DFT results

formula; system; theory; remark; result
amorphous In-Ga-Zn-O (In:Ga:Zn = 5:1:3); O atom (bonded to 2 In and 1 Zn at 2.00 to 2.20 Å), quenched structure 6, no defects; r²SCAN; "such values missed their lab check; a learned potential made the glass"; "quadrupole coupling C_Q of ¹⁷O 3.03 MHz; field-gradient asymmetry η 0.84"
amorphous In-Ga-Zn oxide (In:Ga:Zn = 1:4:1); "O atom (bonded to 1 In, 1 Ga and 1 Zn; 2.66 Å from the defect) at interstitial H (charge +1; as a hydroxyl; nearest metals Ga at 2.4 Å, In at 2.8 Å, Ga at 2.8 Å, Ga at 3.0 Å and In at 3.1 Å)"; r²SCAN; "such values missed their lab check; a learned potential made the glass"; "quadrupole coupling C_Q of ¹⁷O -3.98 MHz; field-gradient asymmetry η 0.73"
amorphous Ga2O3; O atom (bonded to 3 Ga at 1.84 to 2.07 Å), quenched structure 7, no defects; HSE06 on r²SCAN geometries; "such values missed their lab check; a learned potential made the glass"; quadrupole coupling C_Q of ¹⁷O 5.63 MHz
amorphous Ga-Zn mixed oxide with a molar Ga-to-Zn ratio of 1:2; "O atom (bonded to 1 Ga and 3 Zn; 2.68 Å from the defect) at an O vacancy (charge 0; the missing O was bonded to 1 Ga and 3 Zn; nearest metals Zn at 1.4 Å, Ga at 1.7 Å, Zn at 2.5 Å, Zn at 2.7 Å and Zn at 2.8 Å)"; r²SCAN; "such values missed their lab check; a learned potential made the glass"; "quadrupole coupling C_Q of ¹⁷O -1.23 MHz; field-gradient asymmetry η 0.65"
amorphous Ga-Zn mixed oxide with a molar Ga-to-Zn ratio of 2:1; "O atom (bonded to 2 Ga and 1 Zn; 3.43 Å from the defect) at an O vacancy (charge +2; the missing O was bonded to 2 Ga and 1 Zn; nearest metals Ga at 1.8 Å, Zn at 2.3 Å, Ga at 2.4 Å, Ga at 3.1 Å and Ga at 3.1 Å)"; LAK on r²SCAN geometries; "such values missed their lab check; a learned potential made the glass"; quadrupole coupling C_Q of ¹⁷O 4.58 MHz
amorphous Ga-Zn mixed oxide with a molar Ga-to-Zn ratio of 1:5; "O atom (bonded to 1 Ga and 3 Zn; 3.87 Å from the defect) at an O vacancy (charge +2; the missing O was bonded to 4 Zn; nearest metals Zn at 1.9 Å, Zn at 2.0 Å, Zn at 2.3 Å, Zn at 2.4 Å and Ga at 2.9 Å)"; r²SCAN; "such values missed their lab check; a learned potential made the glass"; "quadrupole coupling C_Q of ¹⁷O 3.19 MHz; field-gradient asymmetry η 0.71"
amorphous In-Ga-Zn-O (In:Ga:Zn = 3:1:1); "O atom (bonded to 3 In; 3.73 Å from the defect) at interstitial H (charge +1; as a hydroxyl; nearest metals In at 2.6 Å, Ga at 2.7 Å, In at 2.7 Å, In at 2.9 Å and In at 3.0 Å)"; HSE06 on r²SCAN geometries; "such values missed their lab check; a learned potential made the glass"; quadrupole coupling C_Q of ¹⁷O -3.98 MHz
amorphous In-Ga-Zn-O (In:Ga:Zn = 3:2:1); "O atom (bonded to 2 In, 1 Ga and 1 Zn; 3.26 Å from the defect) at an O vacancy (charge 0; the missing O was bonded to 3 In and 1 Ga; nearest metals Ga at 1.6 Å, In at 2.0 Å, In at 2.6 Å, In at 2.6 Å and In at 3.6 Å)"; HSE06 on r²SCAN geometries; "such values missed their lab check; a learned potential made the glass"; quadrupole coupling C_Q of ¹⁷O -1.97 MHz
amorphous In-Ga mixed oxide with a molar In-to-Ga ratio of 3:1; "O atom (bonded to 3 In; to 4 In without the defect; 3.24 Å from the defect) at an O vacancy with one H 3.6 Å away (charge -1; as H on metal; the missing O was bonded to 3 In and 1 Ga; the metals nearest to the vacant site are Ga at 1.3 Å, In at 1.7 Å, In at 2.6 Å, In at 2.6 Å and In at 3.7 Å)"; LAK on r²SCAN geometries; "such values missed their lab check; a learned potential made the glass; metals trap two of the electrons, and in HSE06 such forms are almost never as stable as charge +1"; quadrupole coupling C_Q of ¹⁷O 5.03 MHz
amorphous In-Ga oxide (In:Ga = 1:2); O atom (bonded to 3 Ga at 1.80 to 2.00 Å), defect-free, quenched sample 4; r²SCAN; "such values missed their lab check; a learned potential made the glass"; "quadrupole coupling C_Q of ¹⁷O 5.73 MHz; field-gradient asymmetry η 0.53"
amorphous In-Ga-Zn-O (In:Ga:Zn = 4:1:1); "O atom (bonded to 3 In; 2.49 Å from the defect) at interstitial H (charge +1; as a hydroxyl; nearest metals In at 2.6 Å, In at 2.7 Å, In at 2.7 Å, In at 3.0 Å and In at 3.1 Å)"; LAK on r²SCAN geometries; "such values missed their lab check; a learned potential made the glass"; quadrupole coupling C_Q of ¹⁷O 5.05 MHz
amorphous In-Zn oxide (In:Zn = 1:3); "O atom (bonded to 4 Zn; 2.82 Å from the defect) at interstitial H (charge -1; as a hydroxyl; nearest metals Zn at 2.3 Å, Zn at 2.4 Å, Zn at 2.4 Å, In at 2.7 Å and Zn at 2.8 Å)"; r²SCAN; "such values missed their lab check; a learned potential made the glass; it may ionize in a larger cell; metals trap two of the electrons, and in HSE06 such forms are almost never as stable as charge +1; includes a lasting rearrangement of the glass"; "quadrupole coupling C_Q of ¹⁷O 1.13 MHz; field-gradient asymmetry η 0.56"
amorphous In-Ga mixed oxide with a molar In-to-Ga ratio of 2:1; "O atom (bonded to 4 In; 3.57 Å from the defect) at interstitial H (charge +1; as a hydroxyl; nearest metals In at 2.5 Å, Ga at 2.6 Å, In at 2.6 Å, Ga at 2.8 Å and In at 2.8 Å)"; LAK on r²SCAN geometries; "such values missed their lab check; a learned potential made the glass"; quadrupole coupling C_Q of ¹⁷O -2.86 MHz
amorphous In-Zn mixed oxide with a molar In-to-Zn ratio of 1:5; O atom (bonded to 4 Zn at 1.94 to 2.02 Å) (the higher in coupling of 2 such), quenched structure 4, no defects; r²SCAN; "such values missed their lab check; a learned potential made the glass"; "quadrupole coupling C_Q of ¹⁷O 1.36 MHz; field-gradient asymmetry η 0.85"
amorphous In-Ga mixed oxide with a molar In-to-Ga ratio of 1:5; "O atom (bonded to 1 In and 2 Ga; 2.76 Å from the defect) at an O vacancy holding one H (charge +1; as H on metal; the missing O was bonded to 1 In and 2 Ga; nearest metals Ga at 1.6 Å, In at 2.3 Å, Ga at 2.7 Å, Ga at 2.9 Å and Ga at 3.2 Å)"; LAK on r²SCAN geometries; "such values missed their lab check; a learned potential made the glass; includes a lasting rearrangement of the glass"; quadrupole coupling C_Q of ¹⁷O -4.59 MHz
amorphous In-Ga-Zn-O (In:Ga:Zn = 2:1:2); "O atom (bonded to 3 In and 1 Zn; 2.74 Å from the defect) at an O vacancy (charge +2; the missing O was bonded to 1 In and 3 Zn; nearest metals Zn at 1.9 Å, Zn at 2.4 Å, Zn at 2.4 Å, In at 2.6 Å and Zn at 3.1 Å)"; LAK on r²SCAN geometries; "such values missed their lab check; a learned potential made the glass"; quadrupole coupling C_Q of ¹⁷O -2.39 MHz